tetragonal Cu2 In2 Pd5 (P4/mmm), spin-orbit: if heavy
functional: r2SCAN meta-GGA
ρ(300 K) for 8 nm × 8 nm wire (r2SCAN, SOC-corrected where applicable): 15.3 μΩ·cm

cubic Po1 Ra1 (Fm-3m), temperature: 300
functional: r2SCAN meta-GGA
r2SCAN BTE lattice thermal conductivity along c at room temperature: 5.05 W m-1 K-1

tetragonal Al1 Ir4 Ta3 (P4/mmm)
functional: r²SCAN, at 300 K with vibrations
mean atomic volume at room temperature (r²SCAN, lattice vibrations included): 15.34 Å³ per atom

orthorhombic Br1 In1 S1 (Pmmn)
functional: HSE06 hybrid DFT
formation enthalpy: -0.80 eV atom⁻¹

tetragonal Ge2 O6 Sn1 (P42/mnm), temperature: 300, grain: 20
functional: Boltzmann equation in r²SCAN
lattice thermal conductivity (κ_xx + κ_yy + κ_zz)/3 at room temperature (r2SCAN, BTE): 24.46 W m-1 K-1
lattice thermal conductivity along the least conductive direction at room temperature (BTE, r2SCAN): 22.69 W m-1 K-1
max-to-min anisotropy ratio of the phonon thermal conductivity at room temperature from r²SCAN BTE calculations: 1.23
average phonon broadening relative to mode frequency at room temperature from the BTE with the r2SCAN functional: 0.99 %
ratio of coherence conductivity κ_c to total lattice thermal conductivity κ_L at room temperature (BTE with the r2SCAN functional): 2.05 %
r²SCAN κ_l,avg at room temperature and grain size d = 20 nm: 8 W m-1 K-1

hexagonal O19 Ta7 Y1 (P-6c2)
functional: HSE06 hybrid DFT
calculated E_g: 4.84 eV

Li4ZnGa2 (R-3m)
functional: r2SCAN meta-GGA
shear modulus μ: 36.6 GPa
Young's modulus of elasticity: 85.6 GPa

orthorhombic B1 Pd2(110) surface (Pnnm)
functional: r2SCAN meta-GGA
surface energy: 1.46 J/m²

Mn7FeNO17 (P1), element: O
functional: r2SCAN meta-GGA
average O 1s screening shift: 0.50 eV

La3In5O12 (Ia-3d), (110) surface
functional: r2SCAN meta-GGA
surface energy: 1.57 J/m²

tetragonal Se4 Si1 Zn2 (P-42m)
functional: r²SCAN+rVV10
atomic volume: 23.0 Å³ per atom

chalcopyrite MgSnP2
functional: HSE06 hybrid DFT
lattice contribution to the a-axis thermal conductivity at room temperature (HSE06 + BTE): 19.15 W m-1 K-1
κ_lat along the b axis at room temperature from the phonon Boltzmann equation in HSE06: 19.15 W m-1 K-1
κ_L,c (300 K, BTE, HSE06): 22.43 W m-1 K-1
κ-weighted median phonon MFP (HSE06, BTE, 300 K): 263.2 nm
mean lattice contribution to the thermal conductivity at room temperature with all elements monoisotopic (Boltzmann equation, HSE06): 21.48 W m-1 K-1
four-phonon scattering fraction for heat-carrying phonons at room temperature (BTE, HSE06): 7.6 %

rhombohedral F6 K4 Ru1 (R-3c)
functional: r2SCAN meta-GGA
net spin moment: 0.00 Bohr magnetons per atom

cubic Ba1 Cs1 O6 Ta1 W1 (F-43m)
functional: r2SCAN meta-GGA
formation enthalpy: -2.61 eV atom⁻¹

orthorhombic B2 C1 Th1 (Cmmm)
functional: r²SCAN+rVV10
atomic volume: 12.6 Å³ per atom

trigonal Br2 C3 Hf4 (P-3m1)
functional: r2SCAN meta-GGA
calculated E_g: 0.00 eV

orthorhombic Hg1 In2 Pd2 Pt1 (Pmc21)
functional: r2SCAN meta-GGA
plasma frequency anisotropy ω_p,mid/ω_p,max along the principal axes: 0.94
solar absorption efficiency of a flat surface: 30 %
luminous transmittance in daylight (10 nm film): 48 %
−ε′/ε″ (800 nm): 4.02
optical reflectance for 800 nm light: 90 %
polarization-dependent reflectance difference (800 nm): 1 points

filled skutterudite EuFe4P12
functional: r2SCAN meta-GGA
maximum atomic magnetic moment μ_max: 6.61 Bohr magnetons
magnetic polarization J: 0.26 T
absolute spin polarisation at the Fermi level: 84 %

CaMg4SnBi2 (Amm2)
functional: AMSET without the carriers' screening of phonons (r²SCAN's bands fitted to HSE06's, with spin-orbit coupling)
μ_e (AMSET, 900 K): 38 cm² V⁻¹ s⁻¹
maximum n-type power factor at 900 K (AMSET): 23.2 μW/(cm K²)
thermoelectric power from AMSET for 10¹⁹ electrons/cm³ at 900 K: -119 μV/K
zT_max (n-type, 900 K, assumed κ_lat): 0.79
μ_e (AMSET, 900 K, second-best axis): 42 cm² V⁻¹ s⁻¹
1/τ_POP (electrons, pure crystal, 900 K): 126.9 per ps

MgZn3Si3As6S (R3)
functional: r²SCANh
calculated lowest direct bandgap: 2.53 eV
calculated SOC-corrected band gap: 2.25 eV
mass per unit volume: 4.30 g/cm³
energy above the convex hull of competing phases: 46 meV per atom

tetragonal Lu1 Ni1 Si2 Zn1 (I-4m2)
functional: r2SCAN meta-GGA
electrical resistivity due to phonon scattering at room temperature in the direction of highest conductivity, calculated with r²SCAN: 10.06 μΩ·cm
resistivity anisotropy ρ_max/ρ_min (r2SCAN): 1.21
electrical resistivity due to phonon scattering at 77 K, calculated with Ziman's formula and the r2SCAN functional: 1.53 μΩ·cm
temperature coefficient of the phonon-limited resistivity at room temperature in r2SCAN: 0.381 % per K
Drude momentum relaxation time at room temperature calculated with r²SCAN: 23.3 fs
ħω_p (r²SCAN): 4.44 eV

orthorhombic Mg2 Ni1 O3 (Immm), temperature: 300, grain: 20
functional: r²SCAN+U
remark: without scattering by spins
lattice thermal conductivity along the most conductive direction at room temperature (BTE, r2SCAN+U): 35.24 W m-1 K-1
orientation-averaged κ_ph at room temperature with all elements monoisotopic (Boltzmann transport, r2SCAN with a Hubbard U correction): 34.14 W m-1 K-1
BTE-calculated LTC along the a axis at room temperature using r2SCAN+U: 35.24 W m-1 K-1
b-axis lattice thermal conductivity κ_l at room temperature from Boltzmann transport theory at the r²SCAN+U level: 28.22 W m-1 K-1
r²SCAN+U Boltzmann transport lattice thermal conductivity κ_lat along [001] at room temperature: 34.09 W m-1 K-1

monoclinic K1 S2 Sb1(110) surface (C2/c)
functional: r²SCAN+rVV10
surface energy: 0.27 J/m²

rhombohedral Pt4 Si3 Zn1(2-1-13) surface (R3)
functional: DFT (PBEsol)
surface energy: 1.16 J/m²